Simulation summary

Ca<sub>2</sub>Ga<sub>2</sub>Al<sub>5</sub> in P4/mmm, #123, Sn replacing Ga, substitution level 1/8 by r²SCAN+SOC -> N(E) within ~0.4 eV of E<sub>F</sub> 0.310 states/eV per atom
IrAgCu6 in P4/mmm by TM -> N(E) within ~0.4 eV of E<sub>F</sub> 0.615 states/eV per atom
Sb<sub>2</sub>Se<sub>3</sub> in C2/m, #12 by rev-vdW-DF2 -> G<sub>VRH</sub> 23.78 GPa, VRH Young's modulus 59.18 GPa, Poisson's ratio ν<sub>H</sub> in the Hill approximation 0.244
Sb2SSe2 in R3m by HSE06+D3 -> average electron effective mass 0.19 mₑ
CaFeNiSi<sub>2</sub> in I-4m2, #119 by PBEsol -> N(E) within ~0.4 eV of E<sub>F</sub> 0.585 states/eV per atom
Sr<sub>2</sub>MnTe<sub>2</sub>F<sub>2</sub> in P-4m2, #115, Cr replacing Mn, substitution level 1/4 by vdW-DF2 -> total spin moment per cell 1 μB, maximum local spin moment 4.231 μB
pseudobrookite MgTi<sub>2</sub>O<sub>5</sub>, Si replacing O (next to 2 Mg and 2 Ti), substitution level 1/30 by r2SCAN -> energy of substitution 10.83 eV
U<sub>2</sub>Ni<sub>2</sub>Sn (100) in P4/mbm, #127, film 10.0 angstroms in thickness by PET-OMat-S (machine-learned potential) -> γ<sub>surf</sub> 1.52 J m⁻²
Ba<sub>3</sub>SrNb<sub>2</sub>O<sub>9</sub> in P-3m1, #164, Cl replacing O (6-fold site), substitution level 1/18 by r2SCAN -> energy of substitution 3.20 eV
TiSnPt<sub>2</sub>Se<sub>8</sub> in P-1, #2 by rVV10 -> N(E) within ~0.4 eV of E<sub>F</sub> 0.325 states/eV per atom
BaCu<sub>2</sub>Si (100) in Pmmn, #59, film 12.5 angstroms in thickness by vdW-DF-cx -> E<sub>vac</sub> − E<sub>F</sub> 2.97 eV
CaIrO3-type MgSiO<sub>3</sub>, Lu replacing Mg, substitution level 1/6 by r²SCAN-L -> energy of substitution 2.20 eV